Ta4SiSe8 in F-43m, (001) surface, 10.3 Å film / PET-MAD-S 1.6 (machine-learned potential) / γ$_{surf}$ 0.30 J/m^2
PtTe in R$\bar{3}$m, substitutional Na impurity at the Pt site (NaPt), 1 in 14 / r²SCAN / density of states within about 0.4 eV of the Fermi energy 0.469 states/eV per atom
PtPd$_5$ in C2/m, neutral interstitial N (N$_{\mathrm{i}}$), 36-atom cell / optB88-vdW / density of states within about 0.4 eV of the Fermi energy 1.485 states/eV per atom
Nb2AlCo5 in C222 / PBEsol / density of states within about 0.4 eV of the Fermi energy 1.046 states/eV per atom / spin polarization near the Fermi level -23.10 % / largest local magnetic moment (spin contribution) 0.751 μ_B / mixing enthalpy with respect to I4/mmm NbAl$_3$ and I4/mmm NbCo$_3$ -32.62 meV per atom